Computed values

1. AgSbTe (space group P-1, triclinic): HSE06 with spin-orbit coupling separation of the Weyl points nearest the Fermi level by HSE06 0.00 Å⁻¹, log10 of the conduction electrons per cm³ at 300 K by HSE06 17.8
2. Sn$_{2}$SrSb$_{2}$As$_{4}$ (space group P-3m1, trigonal): HSE06 with spin-orbit coupling separation of the Weyl points nearest the Fermi level by HSE06 0.00 Å⁻¹, log10 of the conduction electrons per cm³ at 300 K by HSE06 19.2